DFT results

VWPd4 (P4/mmm); DFT (r2SCAN); volume 14.7 Å3/atom
Cr3MnO8 (Cm); DFT (PBEsol); volume 10.7 Å3/atom
Ta7Mo (I4/mmm); SevenNet-0 (machine-learned potential); volume 17.9 Å3/atom
LaAu2GaSn (P4/nmm); MACE-MPA-0 (machine-learned potential); volume 23.2 Å3/atom